Computed values

## hydroxylated wurtzite ZnO(0001), with 5.6 bridging OH per nm², surface Zn atom (bonded to 4 O, and to F of the adsorbate; 1.0 Å below the adsorbate-free surface's top heavy atom) beside reacted NF3 (split into NO (with O from the slab, on O) and 3 × F (on Zn)), coverage 0.92 per nm²
HSE06 ΔSCF on r2SCAN+rVV10 geometries results
remark: its lab check passed, but had no case like this; the slab has an unscreened polarization field; the slab's own field lowers the top's lines by roughly 0.2 eV against the substrate's; its calibration, in a metal, may not carry over; other products may be lower
Zn 2p3/2 core ionization energy (relative to the vacuum level of the surface with no adsorbate, calibrated using one experimental peak): 1024.11 eV